Simulation summary

Calculations on F-43m SiGe(110) on I-42d ZnGeAs2(110) with r²SCAN+rVV10 (remark: not checked against measurements) yield a valence offset (film less substrate) of 0.18 eV and a conduction offset (film less substrate) of 0.27 eV.
Calculations on Pm-3m NiAl(110) on Cc Cu2GeSe3(010) with r²SCAN+rVV10 (remark: this method failed a lab check: work of separation) yield a work of separation of 1.38 J/m².
With r²SCAN+rVV10, we obtain for P4/mbm Ta3B2(100) on P-6m2 NbN(10-10) a work of separation of 3.70 J/m², a shortest distance across of 1.96 Å and a contact potential of -1.28 eV.
Calculations on an interfacial S_Ge or S_Si defect in the Ge/Si(111) heterostructure (1.95×10¹⁴ per cm²) with HSE06 yield an energy relative to the main interface site (in place of Si, in the interior of Si) of 0.03 eV, an energy relative to the main interface site (in place of Si, in the third atomic layer of Si) of 0.03 eV, an energy relative to the main interface site (in place of Si, in the second atomic layer of Si) of 0.00 eV and an energy relative to the main interface site (in place of Ge, in the interior of Ge) of 0.47 eV.
With r²SCAN with HSE06 band edges, we obtain for a C$_{49}$-TiSi$_2$/silicon(100) stack, with interfacial Mg (remark: this method failed its lab check) an electron barrier of 0.21 eV and a hole barrier of 0.91 eV.
As measured, Tb on SiC (3C) has a Schottky barrier for electrons of 0.35 eV (n-type, as-deposited contact). With r²SCAN with HSE06 band edges, we obtain for a terbium/6H-SiC(000$\bar{1}$) stack (remark: this method failed its lab check; 4f levels left out) an electron barrier of 1.98 eV and a hole barrier of 0.93 eV.
Calculations on 1L-PtSSe/1L-WSi$_2$N$_4$ with r²SCAN+rVV10 yield a binding energy of 17.48 meV/Å², a spacing of 3.405 Å and an interface dipole of 0.159 eV.
With r²SCAN+rVV10 with HSE06 band edges, we obtain for R$\bar{3}$ ZnPdF$_6$(01$\bar{1}$2) on top of R$\bar{3}$ CaMgC$_2$O$_6$(10$\bar{1}$1) a valence offset (film less substrate) of -1.97 eV and a conduction offset (film less substrate) of -5.27 eV.
Calculations on iridium(001) deposited on bismuth oxide (010) (bismite structure) with r²SCAN+rVV10 (remark: this method failed a lab check: a work of adhesion's change between two substrates) yield a work of separation of 1.46 J/m², a work of adhesion (at most twice the metal's surface energy) of 1.46 J/m² and a contact angle of 126 degrees.
Calculations on F$\bar{4}$3m indium phosphide (110) on top of P$\bar{4}$m2 InGaAs$_2$(112) [zincblende (110)], fit 2 with r²SCAN+rVV10 (remark: not checked against measurements) yield a valence offset (film less substrate) of -0.41 eV and a conduction offset (film less substrate) of 0.40 eV.
With r²SCAN+rVV10, we obtain for Pm-3m BaSnO3(110) on F-43m BP(110) a work of separation of 2.32 J/m², a shortest distance across of 1.44 Å and an interface dipole of -1.46 eV.
With r²SCAN+rVV10, we obtain for F$\bar{4}$3m cadmium sulfide (100) on top of I$\bar{4}$2d magnesium germanium arsenide (001) (remark: not checked against measurements) a valence offset (film less substrate) of -0.78 eV and a conduction offset (film less substrate) of -0.48 eV.